First-principles data

| Compound | Symmetry | Functional | Result |
|---|---|---|---|
| AgNi(CO3)2 | C2/c | r2SCAN+U | field gradient Vzz (Ag) 9.91 ×10²¹ V/m²; field gradient's asymmetry (Ag) 0.05; field gradient Vzz (Ni) -2.06 ×10²¹ V/m²; field gradient's asymmetry (Ni) 0.25; quadrupole coupling size (Ni) 8.05 MHz; highest NQR line (Ni) 4.07 MHz |
| C₇H₁₁Cl₃O | P1̄, #2 | r2SCAN+rVV10 | field gradient Vzz (O) -18.1 ×10²¹ V/m²; field gradient's asymmetry (O) 0.28; quadrupole coupling size (O) 11.2 MHz; highest NQR line (O) 3.31 MHz |